crystal, symmetry, functional, average volume per atom [Å3/atom]
HfTi2Ni9, R-3m, r2SCAN, 12